Computed values

compound & space group & case & method & remark & result \\
\hline
Cr & - & slab cut parallel to the (111) plane, thickness ~11 Å, Mn replacing the outermost Cr atoms & LDA & - & electronic DOS in a window of about ±0.2 eV centered on the Fermi energy 0.847 states/eV per atom \\
Ge1 N4 Si2 & No. 11 & neutral Si$_\text{i}$ center, 28 atoms/cell & HSE06@PBE & - & calculated energy gap between occupied and unoccupied states 1.984 eV \\
VIr3 & Pm-3m & (111) surface, 6.6 Å film & PBE & - & calculated band gap 0.00 eV \\
Ir1 Mn1 (110) surface & No. 123 & 9.2 Å thick layer & PBEsol & doubtful: it includes the strain energy of another functional's geometry & surface energy 2.96 J/m² \\
GeSb2S2Te2 & R3m & neutral Sb vacancy (next to 6 Te), 28-atom cell, from the pure elements & rVV10 & - & formation enthalpy 1.21 eV \\
Ni3 Pb1 S2 Sn1 & No. 166 & - & PW91 & doubtful & electronic DOS in a window of about ±0.4 eV centered on the Fermi energy 0.475 states/eV per atom \\
B1 Bi2 Ga1 & No. 156 & neutral V$_\text{B}$ center, 36 atoms/cell & PBEsol & - & electronic DOS in a window of about ±0.4 eV centered on the Fermi energy 0.240 states/eV per atom \\
ZnP2 & - & (001) film, about 14 Å thick, with Sb for the outermost P & PBEsol & - & conduction band minimum below the vacuum level 3.22 eV \\